G0W0@ωB97X-D3(BJ)//ωB97X-D3(BJ) predicts that gaseous Pd(OH)(hfac) (name: (hexafluoroacetylacetonato)(hydroxo)palladium) (remark: not checked against measurements) has an EB of occupied level 13 (numbered from the HOMO, degenerate levels grouped) of 16.4 eV, an EB of occupied level 14 (numbered from the HOMO, degenerate levels grouped) of 17.1 eV, an EB of occupied level 15 (numbered from the HOMO, degenerate levels grouped) of 17.2 eV, an EB of occupied level 16 (numbered from the HOMO, degenerate levels grouped) of 17.4 eV, an EB of occupied level 17 (numbered from the HOMO, degenerate levels grouped) of 18.0 eV and an EB of occupied level 18 (numbered from the HOMO, degenerate levels grouped) of 18.9 eV.
G0W0@ωB97X-D3(BJ)//ωB97X-D3(BJ) gives gaseous GeF2Br (name: bromodifluorogermyl radical) (remark: not checked against measurements) an EB of occupied level 13 (numbered from the HOMO, degenerate levels grouped) of 19.0 eV, an EB of occupied level 14 (numbered from the HOMO, degenerate levels grouped) of 19.5 eV, an EB of occupied level 15 (numbered from the HOMO, degenerate levels grouped) of 25.1 eV, an EB of occupied level 16 (numbered from the HOMO, degenerate levels grouped) of 36.5 eV and an EB of occupied level 17 (numbered from the HOMO, degenerate levels grouped) of 37.0 eV.
G0W0@ωB97X-D3(BJ)//ωB97X-D3(BJ) predicts that gaseous CF3C≡CF (name: tetrafluoropropyne) (remark: not checked against measurements) has an EB of occupied level 13 (numbered from the HOMO, degenerate levels grouped) of 41.2 eV and an EB of occupied level 14 (numbered from the HOMO, degenerate levels grouped) of 41.3 eV.
G0W0@ωB97X-D3(BJ)//ωB97X-D3(BJ) predicts that gaseous GaMe(NMe2) (name: (dimethylamido)(methyl)gallium) (remark: not checked against measurements) has an EB of occupied level 13 (numbered from the HOMO, degenerate levels grouped) of 19.9 eV, an EB of occupied level 14 (numbered from the HOMO, degenerate levels grouped) of 21.9 eV, an EB of occupied level 15 (numbered from the HOMO, degenerate levels grouped) of 22.7 eV, an EB of occupied level 16 (numbered from the HOMO, degenerate levels grouped) of 25.5 eV and an EB of occupied level 17 (numbered from the HOMO, degenerate levels grouped) of 27.3 eV.